| compound | symmetry | case | method | remark | result |
|---|---|---|---|---|---|
| LaHF | F-43m | at 12 GPa | r2SCAN meta-GGA | - | density of states N(E) averaged over approximately E$_F$ ± 0.2 eV 0.372 states/eV per atom; avg. Fermi velocity v$_F$ 4.852 10⁵ m/s |
| Be$_2$YN$_2$Cl | #187 | - | GGA-PBEsol | - | electron band mass 1.04 m0 |
| perovskite-type RbNbO$_3$ | #38 | +2% (001) biaxial strain, out-of-plane dimension fixed | GGA-PBEsol | - | mean nearest-neighbour distance 2.085 Å; d$_{min}$(Nb–first shell) 1.860 Å; maximum first-shell bond length around niobium 2.297 Å |
| Ga$_4$PAs$_2$Sb | #25 | - | GFN1-xTB (tight binding) | - | atomic volume 24.8 Å^3/atom |
| SnSi3 | Pmn21 | +1.8% shear strain between [010] and [100] | GGA-PBEsol | - | strain energy 0.816 meV atom⁻¹; shear stress component 0.627 GPa |
| antiperovskite La$_3$InC | - | - | GGA-PBEsol | doubtful: it includes the strain energy of another functional's geometry | ΔE$_f$ -0.31 eV atom⁻¹ |
| rock salt CdTe | #225 | under biaxial strain of +1% in the (001) plane | r2SCAN meta-GGA | - | avg. Fermi velocity v$_F$ 4.479 10⁵ m/s; strain energy 1.713 meV atom⁻¹; mean in-plane stress (negative in compression) 0.968 GPa |
| MgZnO$_2$ | #156 | [0001] axis strained uniaxially by -2% | rigid-ion Morse (force field) | - | lowest ω$_{opt}$(Γ) (< 0 if imaginary) 144.4 cm-1 |
| TiAl | #187 | under biaxial strain of +1.6% in the (11$\bar{2}$0) plane | DFT-LDA | - | density of states N(E) averaged over approximately E$_F$ ± 0.2 eV 1.230 states/eV per atom; avg. Fermi velocity v$_F$ 2.929 10⁵ m/s |
| GeS₄Se₄Sn₂Zr | C2, No. 5 | - | GGA-PBEsol | - | reciprocal of the direction-averaged inverse hole effective mass 0.929 m0 |
| PbGe$_4$Se$_3$Te$_2$ | #160 | under biaxial strain of -1.2% in the (0001) plane | SevenNet-0 (machine-learned potential) | - | atomic volume 27.3 Å^3/atom |
| Y$_3$TiO$_6$ | #189 | +2% (0001) biaxial strain, out-of-plane dimension fixed | r²SCAN+rVV10 | - | density of states N(E) averaged over approximately E$_F$ ± 0.2 eV 0.406 states/eV per atom; spin polarization ratio near the Fermi energy 78.75 %; largest on-site spin moment 0.678 μ_B |
| Fe$_2$PtNi | #47 | under biaxial strain of +3% in the (010) plane | GGA-PBEsol | - | a 2.688 Å; unit-cell parameter b 3.496 Å; unit-cell edge length c 5.303 Å; density ρ 12.18 g/cm^3; mean nearest-neighbour distance 2.507 Å; d$_{min}$(Pt–first shell) 2.629 Å |
| Ag$_2$CrSnO$_5$ | #1 | - | r2SCAN meta-GGA | - | largest on-site spin moment 2.050 μ_B |
| Ba$_2$NbSnO$_6$ | #123 | - | GGA-PBE | - | atomic volume 15.3 Å^3/atom |
| Sc$_2$GeSiO$_7$ | #8 | under biaxial strain of +3% in the (001) plane | GGA-PBEsol | - | atomic volume 12.3 Å^3/atom |